DFT results

InGaAs₂(100) [zincblende (110)]/Ba₂NF(10-14) by r2SCAN+rVV10 -> ideal work of separation (W_sep) 0.84 J/m², shortest interfacial contact distance 2.17 Å, interface dipole barrier 2.53 eV
P-4m2 HgCdTe2(100) [zincblende (110)] on I-42d ZnSnSb2(110), fit 2 by r2SCAN+rVV10 -> ideal work of adhesion 0.96 J/m², shortest interfacial contact distance 2.65 Å, interface dipole potential step -0.09 eV
Ni₂B(211)/SrCaGe(001) by r2SCAN+rVV10 (remark: this method failed a lab check: work of separation) -> ideal work of separation (W_sep) 2.27 J/m²
C2/m Ga2O3(100) on Fm-3m SrS(100) by r2SCAN+rVV10 -> ideal work of separation (W_sep) 0.50 J/m², shortest interfacial contact distance 2.60 Å, interface dipole barrier 0.98 eV
YNi₂(111)/Zn₂SiO₄(21-31) by r2SCAN+rVV10 (remark: this method failed a lab check: work of separation) -> ideal work of separation (W_sep) 3.35 J/m²
Rb₂S(111)/AlInN₂(010) [wurtzite (10-10)] by r2SCAN+rVV10 -> ideal work of separation (W_sep) 0.70 J/m², shortest interfacial contact distance 2.53 Å, interface dipole barrier -1.46 eV
I4mm Pb2ZrTiO6(110) [perovskite (100)] on Fm-3m NiO(100) by r2SCAN+rVV10 -> ideal work of separation (W_sep) 2.42 J/m², shortest interfacial contact distance 2.07 Å, interface dipole barrier -0.55 eV
LiTa₃O₈(110)/BaZrO₃(110) by r2SCAN+rVV10 -> ideal work of separation (W_sep) 1.95 J/m², shortest interfacial contact distance 1.86 Å, interface dipole barrier 2.35 eV
P63/mmc LiNbO2(0001) on I-42m Zr3GeO8(101) by r2SCAN+rVV10 -> ideal work of separation (W_sep) 1.90 J/m², shortest interfacial contact distance 1.88 Å, interface dipole barrier -1.94 eV
CaAg(001)/BaHfN₂(001) by r2SCAN+rVV10 (remark: this method failed a lab check: work of separation) -> ideal work of separation (W_sep) 0.71 J/m²
ZrSiO₄(100)/Te(10-10) by r2SCAN+rVV10 -> ideal work of separation (W_sep) 0.38 J/m², shortest interfacial contact distance 3.08 Å, interface dipole barrier 0.80 eV
Fm-3m ThP(100) on Pnma NiGe(011) by r2SCAN+rVV10 -> ideal work of separation (W_sep) 1.72 J/m², shortest interfacial contact distance 2.35 Å, ΔΦ (ThP relative to NiGe) -1.92 eV
NaBiO₃(0001)/AlAs(110) by r2SCAN+rVV10 -> ideal work of separation (W_sep) 1.47 J/m², shortest interfacial contact distance 1.71 Å, interface dipole barrier -0.69 eV
Ti(0001) on NiGe(011) (MnP structure) by r2SCAN+rVV10 (remark: this method failed its lab check) -> separation work 3.82 J/m², adhesion energy W_ad (capped at twice the metal's surface energy) 3.82 J/m², wetting angle 54 degrees
AlNbO₄(001)/Ge₂Sb₂Te₅(0001) by r2SCAN+rVV10 -> ideal work of separation (W_sep) 0.26 J/m², shortest interfacial contact distance 3.35 Å, interface dipole barrier 0.25 eV
KCl(100)/Mg₃Sb₂(10-11) by r2SCAN+rVV10 -> ideal work of separation (W_sep) 0.44 J/m², shortest interfacial contact distance 2.46 Å, interface dipole barrier -1.15 eV
Sb(0001)/TiAl(101) by r2SCAN+rVV10 -> ideal work of separation (W_sep) 1.28 J/m², shortest interfacial contact distance 2.69 Å, ΔΦ (Sb relative to TiAl) -0.16 eV
PrMg(100)/NbRh₃(100) by r2SCAN+rVV10 -> ideal work of separation (W_sep) 3.86 J/m², shortest interfacial contact distance 2.86 Å, ΔΦ (PrMg relative to NbRh₃) -2.04 eV
Cu₂SnTe₃(101)/CuAl₂(110) by r2SCAN+rVV10 -> ideal work of separation (W_sep) 1.17 J/m², shortest interfacial contact distance 2.42 Å, ΔΦ (Cu₂SnTe₃ relative to CuAl₂) -0.09 eV
RuAl(100)/InSb(100) by r2SCAN+rVV10 (remark: this method failed a lab check: work of separation) -> ideal work of separation (W_sep) 3.56 J/m²
GdGaO₃(100)/Ho₂O₃(110) by r2SCAN+rVV10 -> ideal work of separation (W_sep) 1.85 J/m², shortest interfacial contact distance 2.19 Å, interface dipole barrier 0.89 eV
Fm-3m ScN(100) on R-3m KNdTe2(10-14) by r2SCAN+rVV10 -> ideal work of separation (W_sep) 0.58 J/m², shortest interfacial contact distance 2.62 Å, interface dipole barrier -0.79 eV
RhTe(10-10)/NbO(100) by r2SCAN+rVV10 -> ideal work of separation (W_sep) 2.77 J/m², shortest interfacial contact distance 2.61 Å, ΔΦ (RhTe relative to NbO) 1.34 eV
Pt₃Te₄(0001)/Ba₂PdF₆(111) by r2SCAN+rVV10 (remark: this method failed a lab check: work of separation) -> ideal work of separation (W_sep) 0.21 J/m²
cubic CdSe(110)/Ca₂Ta₂O₇(110) by r2SCAN+rVV10 -> ideal work of separation (W_sep) 0.36 J/m², shortest interfacial contact distance 2.28 Å, interface dipole barrier 0.26 eV
Sn(110)/ZnAs(001) by r2SCAN+rVV10 (remark: this method failed a lab check: work of separation) -> ideal work of separation (W_sep) 0.82 J/m²
W(110) deposited on Al-ended Nb₂AlC(0001) by r2SCAN+rVV10 -> separation work 4.50 J/m², adhesion energy W_ad (capped at twice the metal's surface energy) 4.50 J/m², wetting angle 81 degrees, interfacial separation 2.17 Å
CuAlS₂(110)/SrSiO₃(11-1) by r2SCAN+rVV10 -> ideal work of separation (W_sep) 0.86 J/m², shortest interfacial contact distance 1.75 Å, interface dipole barrier 0.59 eV
PtGe₂(101)/TiW(100) [bcc (100)] by r2SCAN+rVV10 -> ideal work of separation (W_sep) 3.91 J/m², shortest interfacial contact distance 2.52 Å, ΔΦ (PtGe₂ relative to TiW) 0.72 eV
CuGaS₂(110)/tetragonal HfO₂(100) by r2SCAN+rVV10 -> ideal work of separation (W_sep) 1.30 J/m², shortest interfacial contact distance 1.89 Å, interface dipole barrier 2.32 eV
SrSn₂As₂(0001)/BaGeF₆(11-20) by r2SCAN+rVV10 (remark: this method failed a lab check: work of separation) -> ideal work of separation (W_sep) 0.20 J/m²
Ag₂GeO₃(001)/AlP(110) by r2SCAN+rVV10 -> ideal work of separation (W_sep) 2.06 J/m², shortest interfacial contact distance 1.76 Å, interface dipole barrier -0.46 eV